First-principles data

Within HSE06 hybrid DFT, interstitial Ca in InGaZnO4 (space group P2/m) (with its cations ordered, in the lowest form on its migration path) (remark: a rival form or path lies close; not checked against measurements) is found to have a relaxation volume (charge +2, Fermi level at the valence band top) of 29.6 Å³ and a relaxation volume (charge +2, Fermi level at the conduction band bottom) of 36.9 Å³.
Within r2SCAN+rVV10, BuNH2 adsorbed on dried amorphous SiO2, with strained, exposed Si and 1.4 free OH per nm² (intact molecule, surface coverage 0.69 nm^-2) (remark: one small patch, and a learned potential made the glass; the surface is metastable, as it has a lower form) is found to have a shortest bond from adsorbate N to surface Si of 1.89 Å, a largest change in C-N bond length on adsorption of 0.043 Å and a largest change in C-C bond length on adsorption of -0.010 Å.